crystal	symmetry	system	expt.	theory	electron affinity [eV]
quartz (silica)	P3_221	(0001) face, 12.7-Å-thick slab	SiO2 (amorphous): electron affinity 0.9 eV (300 K, approximate)	PBEsol+D3(BJ)	4.46
Tl2AlInSe4(100) surface	I-42m	8.0-Å-thick slab	-	DFT (r2SCAN)	4.77
Al5GaN6	-	(10-10) film, thickness ≈ 9 Å, indexed as {11-20} in the underlying hexagonal cell, In substituted for the outermost Al	-	HSE06@PBE	3.79
zinc-blende mercury selenide(110) surface	-	11.1-Å-thick slab	-	RPBE	4.79